DFT results

compound, space group, case, method, change in volume [%]
Co2Ni3Si10, I4/mmm, at 6 GPa, DFT-PBEsol, -3.055
C3 Hf2 N1 Ti2, "R3m, rhombohedral", external pressure of 3 GPa, DFT-PBE, -1.192
F6 K1 Sb1, "P42/mcm, tetragonal", external pressure of 5 GPa, DFT-PBEsol, -14.06
Ag3 As1 Se3, "R3c, rhombohedral", external pressure of 6 GPa, DFT (r2SCAN), -13.44